1. SrCaZn4Bi4 (space group C2/m): rMS-RPBEl (remark: doubtful: it includes the strain energy of another functional's geometry) energy of mixing from CaZn2Bi2 and SrZn2Bi2 in the P-3m1 structure 2.506 meV/atom